Computed values

PBEsol on HSE06 geometries gives a pair made of substitutional lanthanum on the hafnium site and substitutional fluorine on the oxygen site (LaHf–FO) in ferroelectric orthorhombic hafnium dioxide (charge +1, spin 1/2, on the O site with 3 Hf at a mean 2.10 Å, about C1 symmetry, nucleus: Hf with 7 O at 2.02 to 2.26 Å, 2.1 Å from the atom with the most spin) (remark: a lower, rearranged state exists; the electron may be partly the host's own; the isotropic part lacks core polarization) an isotropic hyperfine coupling constant of ¹⁷⁷Hf of -17.2 MHz and a dipolar ¹⁷⁷Hf hyperfine coupling constant T (A∥ = a$_{iso}$ + 2T) of -0.70 MHz.
DD-PBE0 on HSE06 geometries predicts that a pair made of substitutional yttrium on the zirconium site and substitutional scandium on the hafnium site (YZr–ScHf) in ordered Hf$_{0.5}$Zr$_{0.5}$O$_{2}$ (Pc) (polar orthorhombic phase, Hf and Zr in alternate (001) planes, charge -1, spin 1/2, about C1 symmetry, nucleus: Hf with 7 O at 2.03 to 2.26 Å, 4.55 Å from the atom with the most spin) (remark: this charge is never the stable one; the isotropic part lacks core polarization) has an isotropic hyperfine coupling constant of ¹⁷⁷Hf of 4.33 MHz and a dipolar ¹⁷⁷Hf hyperfine coupling constant T (A∥ = a$_{iso}$ + 2T) of 1.71 MHz.